2H-gold, initial structure: hcp | RPA@r²SCAN | total energy with respect to the face-centered cubic phase 7.26 meV per atom
Pt (I4/mmm) | PET-OMat-S (machine-learned potential) | total energy with respect to the face-centered cubic phase 5.78 meV per atom